Computed values

## PdLi2Br6 in P-31m
r2SCAN results
r2SCAN band gap without spin-orbit coupling: 1.29 eV

## KH2At in P21/m
r2SCAN results
r2SCAN band gap without spin-orbit coupling: 4.24 eV